DFT (r2SCAN) predicts that Cs3SrSiS4I in P2_1/c, no. 14 has a crystal density of 3.58 g cm⁻³, a decomposition energy (negative if stable) of 19 meV/atom and a cohesive energy of 3.79 eV per atom.

DFT (r2SCAN) gives Pd5CuHg3 in P63/mcm a crystal density of 13.27 g cm⁻³, a decomposition energy (negative if stable) of 67 meV/atom, a cohesive energy of 3.00 eV per atom and a total density of states (TDOS) at E_F of 0.32 per eV per atom.

r2SCAN+rVV10 gives Cs2PbTe4 in Pnma, no. 62 a crystal density of 5.53 g cm⁻³, a decomposition energy (negative if stable) of 49 meV/atom and a cohesive energy of 2.85 eV per atom.

DFT (r2SCAN) predicts that Ca3Al2Si3O12 in Ia-3d, no. 230 has a crystal density of 3.60 g cm⁻³, a decomposition energy (negative if stable) of -28 meV/atom and a cohesive energy of 6.39 eV per atom. In the lab, it shows a density of 3.595 g/cm³ (grossularite, 298 K).

DFT (r2SCAN) gives HgZnTe2 in P-4m2, no. 115 a crystal density of 6.80 g cm⁻³, a decomposition energy (negative if stable) of 13 meV/atom and a cohesive energy of 1.99 eV per atom.

DFT (r2SCAN) gives YTa6O12 in Imm2, no. 44 a crystal density of 9.68 g cm⁻³, a decomposition energy (negative if stable) of -26 meV/atom, a cohesive energy of 7.51 eV per atom and a total density of states (TDOS) at E_F of 0.11 per eV per atom.

DFT (r2SCAN) predicts that PrMoN3 in I4_1, no. 80 has a crystal density of 6.32 g cm⁻³ and a decomposition energy (negative if stable) of 38 meV/atom.

DFT (r2SCAN) gives Be4TeO7 in F-43m, no. 216 a crystal density of 4.20 g cm⁻³, a decomposition energy (negative if stable) of -62 meV/atom and a cohesive energy of 5.47 eV per atom. When it is measured, the density is 4.2 g/cm³ (cubic, powder, measured density).

r2SCAN+U gives RhTiTaO6 in P4_2nm, no. 102 a crystal density of 7.20 g cm⁻³ and a decomposition energy (negative if stable) of 15 meV/atom.

r2SCAN+U gives hexagonal CuFeO2 a crystal density of 5.48 g cm⁻³ and a decomposition energy (negative if stable) of 7 meV/atom. In the lab, CuFeO2 (delafossite, R-3m) shows a density of 5.52 g/cm³ (synthetic).

DFT (r2SCAN) predicts that AgGaSnSiP4 in I-4, no. 82 has a crystal density of 4.34 g cm⁻³ and a cohesive energy of 3.57 eV per atom.

DFT (r2SCAN) predicts that LiSrS in P4/nmm, no. 129 has a crystal density of 2.52 g cm⁻³, a decomposition energy (negative if stable) of 91 meV/atom, a cohesive energy of 3.66 eV per atom and a total density of states (TDOS) at E_F of 0.26 per eV per atom.

DFT (r2SCAN) predicts that ZnWN2 in P6_3/mmc, no. 194 has a crystal density of 11.71 g cm⁻³, a decomposition energy (negative if stable) of 35 meV/atom and a cohesive energy of 5.17 eV per atom.

r2SCAN+rVV10 predicts that TiP2Se6 in R3 has a crystal density of 4.18 g cm⁻³, a decomposition energy (negative if stable) of -39 meV/atom and a cohesive energy of 3.64 eV per atom.

DFT (r2SCAN) gives K5Fe8Te10 in I4/m, no. 87 a crystal density of 4.87 g cm⁻³, a decomposition energy (negative if stable) of 3 meV/atom and a cohesive energy of 3.34 eV per atom.

DFT (r2SCAN) predicts that BeSiP2 in Pmc21 has a crystal density of 2.46 g cm⁻³, a decomposition energy (negative if stable) of 17 meV/atom and a cohesive energy of 4.25 eV per atom.

DFT (r2SCAN) gives Zr3Ti5Re in P1, no. 1 a crystal density of 6.82 g cm⁻³, a decomposition energy (negative if stable) of 52 meV/atom, a cohesive energy of 5.41 eV per atom and a total density of states (TDOS) at E_F of 1.16 per eV per atom.

DFT (r2SCAN) gives BiTeF in R-3m, no. 166 a crystal density of 7.42 g cm⁻³, a decomposition energy (negative if stable) of 109 meV/atom and a cohesive energy of 3.01 eV per atom.

DFT (r2SCAN) gives YAl2N3 in Cmc21 a crystal density of 4.12 g cm⁻³, a decomposition energy (negative if stable) of 99 meV/atom and a cohesive energy of 5.92 eV per atom.

DFT (r2SCAN) gives Y4InS3 in Pm-3m a crystal density of 4.99 g cm⁻³, a decomposition energy (negative if stable) of 74 meV/atom and a total density of states (TDOS) at E_F of 0.26 per eV per atom.

r2SCAN+U gives Ca2AgNi2V2O8(AsO4) in P21/c a crystal density of 4.51 g cm⁻³ and a decomposition energy (negative if stable) of 25 meV/atom.

DFT (r2SCAN) predicts that LiMg2Ga in Fm-3m has a crystal density of 2.88 g cm⁻³, a decomposition energy (negative if stable) of 3 meV/atom, a cohesive energy of 2.16 eV per atom and a total density of states (TDOS) at E_F of 0.22 per eV per atom.

DFT (r2SCAN) gives LiBa2Mg2Ga5N8 in Pm, no. 6 a crystal density of 5.57 g cm⁻³ and a cohesive energy of 4.12 eV per atom.

r2SCAN+rVV10 gives GeTe in Pnma, no. 62 a crystal density of 5.86 g cm⁻³ and a cohesive energy of 3.29 eV per atom. Experiment gives GeTe (R3m) a density of 6.2 g/cm³ and a cohesive energy of 589 kJ/mol (heats of formation).